| Crystal | Symmetry | System | Theory | Result |
|---|---|---|---|---|
| MgAu2F8 | P21/c | F vacancy, site 4e at 0.43 0.7 0.28 | r2SCAN with HSE06 band edges | zero-phonon line energy E_ZPL for capture of an electron by the defect with charge +1 2.78 eV; reorganization energy for electron capture by the q = +1 defect 1.21 eV; mean energy of the phonons coupled to electron capture by a center of charge +1 41 meV; classical ΔEb for nonradiative electron capture at charge +1 0.51 eV; photoluminescence peak energy for radiative recombination of a conduction-band electron with the defect in charge state +1 1.57 eV; PL FWHM (300 K, electron capture, initial charge +1) 0.64 eV |
| dicobalt boride (Co2B) | Pnma | (210) slab, B termination above Co | r²SCAN | local magnetic moment of the topmost Co atoms 1.81 μB |